Crystal  System  Theory  Remark  Site-projected s spin magnetisation (PAW sphere) [electrons]  np↑ − np↓ within the atomic PAW sphere [electrons]  d-orbital spin population in the atom's PAW sphere [electrons]
low-density amorphous InGaZnO4 (5.24 g/cm³)  In atom (neighbours O at 2.05, 2.09, 2.13 and 2.29 Å; nearest metal Zn at 3.07 Å; 3.71 Å from the defect) with the most spin in its sphere at an O vacancy holding one H (charge 0; as H on metal; the missing O was bonded to 1 In, 1 Ga and 1 Zn; nearest metals Zn at 1.9 Å, In at 2.3 Å, Ga at 3.2 Å, In at 3.7 Å and In at 3.8 Å)  HSE06 on r2SCAN geometries  a learned potential made the glass; it may ionize in a larger cell; this form is never the stable one in HSE06  0.121  0.028  0.001